r²SCAN+rVV10 gives Au<sub>4</sub>InBi<sub>2</sub>Sb in I4/mmm a number of electrons in occupied 6s states per Bi atom of 1.9, a bismuth 6s band centre (filled states only, Fermi level at zero) of -11.01 eV, a number of electrons in occupied 6p states per Bi atom of 3.2, a bismuth 6p band centre (filled states only, Fermi level at zero) of -3.39 eV, a number of electrons in occupied 5s states per Sb atom of 1.9 and an antimony 5s band centre (filled states only, Fermi level at zero) of -9.19 eV. DFT-r2SCAN gives Cu2Bi2CeO4S2 in I4/mmm a number of electrons in occupied 3p states per S atom of 5.0 and a sulfur 3p band centre (filled states only, Fermi level at zero) of -3.60 eV. DFT-r2SCAN gives Zn2SnS4 in I-42m a number of electrons in occupied 3d states per Zn atom of 10, an occupied Zn 3d band centre relative to the VBM of -6.03 eV, a number of electrons in occupied 5s states per Sn atom of 1.2, an occupied Sn 5s band centre relative to the VBM of -8.32 eV, a number of electrons in occupied 5p states per Sn atom of 2.0 and a number of electrons in occupied 3p states per S atom of 4.9. DFT-r2SCAN gives K<sub>3</sub>BiF<sub>6</sub> in P2<sub>1</sub>/c a number of electrons in occupied 2p states per F atom of 5.7 and an occupied F 2p band centre relative to the VBM of -2.45 eV. r²SCAN+rVV10 gives 12R-lead(II) iodide a number of electrons in occupied 6s states per Pb atom of 2.0, an occupied Pb 6s band centre relative to the VBM of -6.91 eV, a number of electrons in occupied 6p states per Pb atom of 1.6, a number of electrons in occupied 5p states per I atom of 5.3 and an occupied I 5p band centre relative to the VBM of -1.56 eV. r²SCAN+rVV10 gives IrWSe<sub>4</sub> in Cm a number of electrons in occupied 5d states per Ir atom of 7.6, an occupied Ir 5d band centre relative to the VBM of -3.98 eV, a number of electrons in occupied 5d states per W atom of 4.8, an occupied W 5d band centre relative to the VBM of -3.63 eV, a number of electrons in occupied 4p states per Se atom of 4.3 and an occupied Se 4p band centre relative to the VBM of -4.07 eV. r²SCAN+rVV10 gives C15H17ClN2 in P-1 a number of electrons in occupied 2p states per C atom of 2.8, an occupied C 2p band centre relative to the VBM of -5.54 eV, a number of electrons in occupied 1s states per H atom of 0.7, an occupied H 1s band centre relative to the VBM of -5.86 eV, a number of electrons in occupied 2p states per N atom of 3.4 and an occupied N 2p band centre relative to the VBM of -4.57 eV. r²SCAN+rVV10 gives Y<sub>2</sub>PbAt<sub>2</sub> in R-3m a number of electrons in occupied 6p states per At atom of 5.2 and an occupied At 6p band centre relative to the VBM of -3.66 eV. DFT-r2SCAN predicts that Sc<sub>6</sub>BiP<sub>2</sub>Te<sub>3</sub> in C2/m has a number of electrons in occupied 3p states per P atom of 4.1, a phosphorus 3p band centre (filled states only, Fermi level at zero) of -3.56 eV, a number of electrons in occupied 5s states per Te atom of 1.7, a tellurium 5s band centre (filled states only, Fermi level at zero) of -12.23 eV, a number of electrons in occupied 5p states per Te atom of 4.7 and a tellurium 5p band centre (filled states only, Fermi level at zero) of -3.86 eV. DFT-r2SCAN gives Pt<sub>2</sub>CdGe in Pmmn a number of electrons in occupied 5d states per Pt atom of 9.1, a platinum 5d band centre (filled states only, Fermi level at zero) of -3.62 eV, a number of electrons in occupied 4d states per Cd atom of 10, a cadmium 4d band centre (filled states only, Fermi level at zero) of -8.85 eV, a number of electrons in occupied 4s states per Ge atom of 1.5 and a germanium 4s band centre (filled states only, Fermi level at zero) of -9.29 eV. r²SCAN+rVV10 predicts that NaCuCrTe<sub>3</sub> in P2<sub>1</sub>/m has a number of electrons in occupied 3d states per Cu atom of 9.8, a copper 3d band centre (filled states only, Fermi level at zero) of -2.66 eV, a number of electrons in occupied 3d states per Cr atom of 4.9, a chromium 3d band centre (filled states only, Fermi level at zero) of -2.04 eV, a number of electrons in occupied 5s states per Te atom of 1.8 and a tellurium 5s band centre (filled states only, Fermi level at zero) of -11.11 eV. DFT-r2SCAN gives Fe<sub>2</sub>Rh<sub>3</sub>Pd<sub>2</sub> in Cmmm a number of electrons in occupied 3d states per Fe atom of 6.5, an iron 3d band centre (filled states only, Fermi level at zero) of -3.39 eV, a number of electrons in occupied 4d states per Rh atom of 8.2, a rhodium 4d band centre (filled states only, Fermi level at zero) of -2.95 eV, a number of electrons in occupied 4d states per Pd atom of 9.3 and a palladium 4d band centre (filled states only, Fermi level at zero) of -2.93 eV. r²SCAN+U predicts that VW<sub>3</sub>(PO<sub>4</sub>)<sub>6</sub> in P1 has a number of electrons in occupied 3d states per V atom of 3.0, an occupied V 3d band centre relative to the VBM of -2.28 eV, a number of electrons in occupied 5d states per W atom of 3.2, an occupied W 5d band centre relative to the VBM of -5.94 eV, a number of electrons in occupied 3p states per P atom of 1.0 and an occupied P 3p band centre relative to the VBM of -7.18 eV. DFT-r2SCAN gives MnAu<sub>3</sub>Ga in Cmcm a number of electrons in occupied 4p states per Ga atom of 2.7 and a gallium 4p band centre (filled states only, Fermi level at zero) of -4.18 eV. DFT-r2SCAN predicts that Na2HP3O9 in P-1 has a number of electrons in occupied 1s states per H atom of 0.4, an occupied H 1s band centre relative to the VBM of -7.97 eV, a number of electrons in occupied 3p states per P atom of 1.2, an occupied P 3p band centre relative to the VBM of -5.51 eV, a number of electrons in occupied 2p states per O atom of 5.0 and an occupied O 2p band centre relative to the VBM of -2.79 eV. DFT-r2SCAN gives Hf<sub>2</sub>SnP in P6<sub>3</sub>/mmc a number of electrons in occupied 5d states per Hf atom of 3.2, a hafnium 5d band centre (filled states only, Fermi level at zero) of -2.99 eV, a number of electrons in occupied 5s states per Sn atom of 1.4, a tin 5s band centre (filled states only, Fermi level at zero) of -7.76 eV, a number of electrons in occupied 5p states per Sn atom of 2.8 and a tin 5p band centre (filled states only, Fermi level at zero) of -2.76 eV. r²SCAN+U predicts that thortveitite-type manganese pyroarsenate has a number of electrons in occupied 2p states per O atom of 5.1 and an occupied O 2p band centre relative to the VBM of -3.79 eV. r²SCAN+rVV10 gives C26H38N2 in P-1 a number of electrons in occupied 2p states per C atom of 2.9, an occupied C 2p band centre relative to the VBM of -4.66 eV, a number of electrons in occupied 1s states per H atom of 0.7, an occupied H 1s band centre relative to the VBM of -4.95 eV, a number of electrons in occupied 2p states per N atom of 3.5 and an occupied N 2p band centre relative to the VBM of -3.61 eV. DFT-r2SCAN predicts that TiCrGeC in P-3m1 has a number of electrons in occupied 4p states per Ge atom of 2.9, a germanium 4p band centre (filled states only, Fermi level at zero) of -3.40 eV, a number of electrons in occupied 2p states per C atom of 3.4 and a carbon 2p band centre (filled states only, Fermi level at zero) of -4.09 eV. DFT-r2SCAN gives NbMn<sub>4</sub>P<sub>2</sub> in P4<sub>2</sub>/mnm a number of electrons in occupied 4d states per Nb atom of 4.4, a niobium 4d band centre (filled states only, Fermi level at zero) of -2.89 eV, a number of electrons in occupied 3d states per Mn atom of 5.9, a manganese 3d band centre (filled states only, Fermi level at zero) of -2.51 eV, a number of electrons in occupied 3p states per P atom of 3.8 and a phosphorus 3p band centre (filled states only, Fermi level at zero) of -5.50 eV. DFT-r2SCAN gives V<sub>6</sub>W<sub>2</sub>Al in C2/m a number of electrons in occupied 3d states per V atom of 3.9, a vanadium 3d band centre (filled states only, Fermi level at zero) of -1.49 eV, a number of electrons in occupied 5d states per W atom of 5.1, a tungsten 5d band centre (filled states only, Fermi level at zero) of -2.33 eV, a number of electrons in occupied 3p states per Al atom of 2.6 and an aluminum 3p band centre (filled states only, Fermi level at zero) of -2.99 eV. r²SCAN+U+rVV10 predicts that K<sub>3</sub>MoCl<sub>6</sub> (potassium hexachloromolybdate(III)) in P2<sub>1</sub>/c has a number of electrons in occupied 3p states per K atom of 6.0, an occupied K 3p band centre relative to the VBM of -12.04 eV, a number of electrons in occupied 4d states per Mo atom of 4.5, an occupied Mo 4d band centre relative to the VBM of -2.41 eV, a number of electrons in occupied 3p states per Cl atom of 5.6 and an occupied Cl 3p band centre relative to the VBM of -2.04 eV. DFT-r2SCAN predicts that VWAsP in Pmn2<sub>1</sub> has a number of electrons in occupied 3d states per V atom of 4.0, a vanadium 3d band centre (filled states only, Fermi level at zero) of -2.19 eV, a number of electrons in occupied 5d states per W atom of 5.2, a tungsten 5d band centre (filled states only, Fermi level at zero) of -3.27 eV, a number of electrons in occupied 4s states per As atom of 1.6 and an arsenic 4s band centre (filled states only, Fermi level at zero) of -12.08 eV. DFT-r2SCAN gives MnPd12Ag3 in P4/mmm a number of electrons in occupied 3d states per Mn atom of 5.4, a manganese 3d band centre (filled states only, Fermi level at zero) of -2.88 eV, a number of electrons in occupied 4d states per Pd atom of 9.4, a palladium 4d band centre (filled states only, Fermi level at zero) of -2.39 eV, a number of electrons in occupied 4d states per Ag atom of 9.8 and a silver 4d band centre (filled states only, Fermi level at zero) of -4.29 eV. DFT-r2SCAN predicts that ScCoCuIn in F-43m has a number of electrons in occupied 5s states per In atom of 1.2, an indium 5s band centre (filled states only, Fermi level at zero) of -6.53 eV, a number of electrons in occupied 5p states per In atom of 2.9 and an indium 5p band centre (filled states only, Fermi level at zero) of -2.97 eV. DFT-r2SCAN gives NiIn3 in Pnma a number of electrons in occupied 3d states per Ni atom of 8.9, a nickel 3d band centre (filled states only, Fermi level at zero) of -1.98 eV, a number of electrons in occupied 5s states per In atom of 1.1, an indium 5s band centre (filled states only, Fermi level at zero) of -5.50 eV, a number of electrons in occupied 5p states per In atom of 2.0 and an indium 5p band centre (filled states only, Fermi level at zero) of -3.84 eV. DFT-r2SCAN gives Hf<sub>6</sub>RhGa<sub>2</sub> in P-62m a number of electrons in occupied 4p states per Ga atom of 2.5 and a gallium 4p band centre (filled states only, Fermi level at zero) of -2.37 eV. DFT-r2SCAN gives La<sub>7</sub>Co<sub>2</sub>Ag<sub>2</sub> in Imm2 a number of electrons in occupied 4d states per Ag atom of 9.7 and a silver 4d band centre (filled states only, Fermi level at zero) of -5.13 eV. r²SCAN+U gives KCeP4O12 in P21 a number of electrons in occupied 3p states per K atom of 6.0, an occupied K 3p band centre relative to the VBM of -13.49 eV, a number of electrons in occupied 5d states per Ce atom of 1.0, an occupied Ce 5d band centre relative to the VBM of -6.22 eV, a number of electrons in occupied 4f states per Ce atom of 1.2 and an occupied Ce 4f band centre relative to the VBM of -0.20 eV. r²SCAN+rVV10 gives Cs<sub>5</sub>AuPoO<sub>2</sub> in P4/mmm a number of electrons in occupied 2p states per O atom of 5.3 and an occupied O 2p band centre relative to the VBM of -1.83 eV. DFT-r2SCAN predicts that Sc4Ga2O in P21/m has a number of electrons in occupied 3d states per Sc atom of 1.6, a scandium 3d band centre (filled states only, Fermi level at zero) of -1.95 eV, a number of electrons in occupied 4s states per Ga atom of 1.3, a gallium 4s band centre (filled states only, Fermi level at zero) of -6.17 eV, a number of electrons in occupied 4p states per Ga atom of 2.8 and a gallium 4p band centre (filled states only, Fermi level at zero) of -1.54 eV. DFT-r2SCAN gives RbTl(SO<sub>4</sub>)<sub>2</sub> in R32 a number of electrons in occupied 3p states per S atom of 1.2, an occupied S 3p band centre relative to the VBM of -5.91 eV, a number of electrons in occupied 2p states per O atom of 4.9 and an occupied O 2p band centre relative to the VBM of -2.78 eV.